Computed values

[RPBE on rescaled r2SCAN geometries] TaN [P-6m2], decohesion at a (10-10) layer of sulfur atoms substituting for nitrogen, WC-type, S at 2.95 atoms/nm² (1 per 4 primitive cells of the plane), neutral cell, cleavage between planes 1.70 Å apart, N outermost on one fracture face and Ta on the other (remark: not checked against measurements; may be of another magnetic state): change in the rigid work of separation per S atom (from the pure crystal's) = -2.50 eV, peak traction (in rigid separation, estimated at r2SCAN's peak opening) = 50.8 GPa, relative change in the peak traction (from the pure crystal's, estimated at r2SCAN's peak opening) = -8.3 %